At the HSE06 level, Al7Ga8SbAs16 (I-42m, #121) shows a total magnetic moment per atom of 0.0 μ_B/atom. According to r²SCAN+rVV10, Sn4PdTe4 (R3m, #160) has a total magnetic moment per atom of 0.0 μ_B/atom. At the r²SCAN+rVV10 level, KRh2Sb2 (P4/nmm) (remark: the magnetic order is undecided) shows a total magnetic moment per atom of 0.0 μ_B/atom. According to PBEsol, K2Ag7Cd8 (P-3) has a total magnetic moment per atom of 0.0 μ_B/atom.